With HSE, we obtain for monoclinic Cs7Fe4Te8 (Cc, No. 9) a computed energy gap of 1.48 eV.

With HSE, we obtain for monoclinic BaAgInSe3 (P21/m, No. 11) a computed energy gap of 1.33 eV.

With HSE, we obtain for monoclinic KLiPbCl4 (P21/m, No. 11) a computed energy gap of 4.90 eV.

Calculations on rhombohedral Bi2MgZrO6 (R3, No. 146) with HSE yield a computed energy gap of 4.27 eV.